We ran r2SCAN meta-GGA on the Cu₂CdSnSe₃S(110) surface (space group Cm) (top layer a half layer of Se, then Cd and, on the other side, top layer a half layer of Se, then Cu) and found that its mean surface energy γ is 0.60 J m⁻² and its mean tensile surface stress averaged over in-plane directions is 0.3 N/m.